Calculated properties

1. zinc-blende GaP, phosphorus monovacancy complexed with silicon substituting for gallium, charge -1, spin 1/2, about C1 symmetry: PBEsol on HSE06 geometries (remark: a lower, rearranged state exists) total spin-up minus spin-down population of the Ga atoms 0.55 electrons, total spin-up minus spin-down population of the P atoms 0.39 electrons, total spin-up minus spin-down population of the Si atoms 0.06 electrons